According to HSE06, substitutional technetium on the aluminum site (Tc_Al) in corundum (Al₂O₃) (charge -1, spin 1/2, about C3 symmetry, nucleus: Al with 6 O at 1.87 to 1.98 Å, 2.65 Å from the atom with the most spin) has a ²⁷Al C_Q of 2.45 MHz, an asymmetry parameter η of 0.00, a site spin magnetisation (Voronoi-cell integration) of 0.007 electrons, a spin-up minus spin-down s occupation in the atom's PAW sphere of -0.001 electrons, a N_p↑ − N_p↓ in the atom's PAW sphere of -0.001 electrons and a d contribution to the site's PAW-sphere spin magnetisation of 0.002 electrons.
According to HSE06, substitutional vanadium on the aluminum site in AlN (charge 0, spin 1, about C3v symmetry, nucleus: Al with 4 N at 1.88 to 1.90 Å, 3.13 Å from the atom with the most spin, mean of 6 alike) has a ²⁷Al C_Q of 1.75 MHz, an asymmetry parameter η of 0.41, a site spin magnetisation (Voronoi-cell integration) of 0.005 electrons, a spin-up minus spin-down s occupation in the atom's PAW sphere of 0.002 electrons and a N_p↑ − N_p↓ in the atom's PAW sphere of 0.002 electrons.